DFT results

DFT (LDA) predicts that Ta5Co in P2/m has a N(E) within ~0.4 eV of E_F of 0.886 states/eV per atom, a spin polarization near E_F of -0.23 % and a largest atomic spin magnetic moment of 0.542 Bohr magnetons.
rVV10 gives Cd5HgS6 in P1 a highest Γ-point phonon frequency of the simulation cell of 301.7 cm^-1 and a mixing energy relative to HgS and CdS in the P3221 structure of 4.784 meV/atom.
DFT-r2SCAN predicts that ScBiO4 in C2/c has a formation energy per atom of -2.10 eV/atom.
DFT-r2SCAN gives Y2CoCuC in P4/mmm a D_calc of 5.947 g/cm3, a ⟨d_NN⟩ of 2.312 angstrom, a unit cell dimension a of 4.939 angstrom, a c-axis lattice parameter of 3.575 angstrom and an average nearest-neighbor distance at the 8-coordinate Cu site of 3.048 angstrom.
In experiments on unstrained InSe (rhombohedral, R3m), the smallest direct gap is 1.35 eV. mTASK gives rhombohedral indium monoselenide ((0001) plane strained biaxially by +1.2%) a calculated E_g (direct) of 1.423 eV.
DFT-HSE06 gives NiZrF6 in Fm-3m ((001) plane strained biaxially by -0.75%) a D_calc of 3.442 g/cm3, a ⟨d_NN⟩ of 1.990 angstrom, a minimum first-shell distance around Zr of 1.998 angstrom, a longest Zr bond length in the first coordination shell of 2.006 angstrom and an ε_zz (z normal to the (001) plane) of 0.211 %.
HSE06+D3(BJ) gives AgGaP2S6 in C2 an average volume per atom of 19.6 Å^3/atom.
DFT-PBEsol gives K2ScSbTe3S in Pm ([001] axis strained uniaxially by +1.2%) a static dielectric constant of 21.7.
rVV10 predicts that Ga4Se3S in P63mc (-2.4% biaxial strain in the (0001) plane) has a total energy per atom referenced to zero strain of 10.18 meV/atom and a ⟨σ_∥⟩ (tension positive) of -2.853 GPa.
PET-OMat-S (machine-learned potential) predicts that In3P2As in P-4m2 has a c44 of 38.82 GPa, a Poisson's ratio ν_H in the Hill approximation of 0.271, an estimated Vickers hardness (empirical correlation) of 4.428 GPa, a speed of sound (longitudinal, polycrystalline) of 4.387 km/s, a polycrystalline shear wave velocity of 2.460 km/s and a Debye temperature Θ_D from the average sound velocity of 270.1 K.
When GeO2 (rutile, P42/mnm) is measured, the band gap is 4.68 eV. N12 gives germanium dioxide (GeO2) in Ima2 a calculated E_g (direct) of 4.150 eV.
DFT-r2SCAN gives InAl3Sb4 in P3m1 (+3% biaxial strain in the (11-20) plane) an average volume per atom of 32.2 Å^3/atom.
HSE12 predicts that Ba2SbH in P4/nmm has a calculated E_g (direct) of 1.349 eV.
r2SCAN+SOC gives GaSi2Ge in R3m an average volume per atom of 18.1 Å^3/atom.
MACE-MPA-0+D3(BJ) (machine-learned potential) gives Li2CdSnS4 in I-42m ((001) plane strained biaxially by -1.5%) a total energy per atom referenced to zero strain of 1.625 meV/atom and a ⟨σ_∥⟩ (tension positive) of -0.808 GPa.
Measurements on MgSnO3 (phase not stated) find an optical gap of 3.38 eV (film, direct allowed, spray-deposited from 1:1 Mg:Sn solution, annealed at 500 C, Tauc plot). DFT-PBEsol predicts that LiNbO3-type magnesium metastannate has a calculated electronic band gap of 2.42 eV.
DFT-PBEsol predicts that Ca2IrB in R3m has a (ρλ)_ab of 13.73 10⁻¹⁶ Ω m², an out-of-plane (c-axis) ρλ product of 35.09 10⁻¹⁶ Ω m² and a Poisson's ratio ν_H in the Hill approximation of 0.346.
rev-vdW-DF2 gives ZnAg3 in Pm-3m a formation energy per atom of -0.03 eV/atom.
DFT-HSE06 predicts that AgY2ScC in P4/mmm has a lowest q = 0 optical phonon frequency ν_opt (minus sign if imaginary) of 67.11 cm^-1.
DFT-HSE06 gives FeRuGa6 in Pmn21 a calculated electronic band gap of 0.80 eV.
DFT-r2SCAN gives Li2SnPbBr6 in Pm a D_calc of 4.199 g/cm3, a ⟨d_NN⟩ of 2.697 angstrom, a unit cell dimension a of 7.196 angstrom, a b of 4.400 angstrom, a c-axis lattice parameter of 10.23 angstrom and a conventional unit-cell parameter β of 90.22 degrees.
DFT-HSE06 gives L12 PtCo3 an average volume per atom of 12.9 Å^3/atom.
HSE12 gives Ni3Sn2Pb in R32 an average volume per atom of 17.3 Å^3/atom.
SevenNet-0 (machine-learned potential) gives BaRh2GaAs in I4mm ((100) plane strained biaxially by -1%) a total energy per atom referenced to zero strain of 1.009 meV/atom and a ⟨σ_∥⟩ (tension positive) of -0.755 GPa.